SiH2(NMe2)2 adsorbed on bare Ru(0001) (coverage 0.99 per nm², intact) was studied in r²SCAN+rVV10 (remark: at best metastable, as a reacted form is lower in r2SCAN+rVV10), where its net Bader charge on the adsorbate equals 0.12 e and its work function change on adsorption equals -1.12 eV.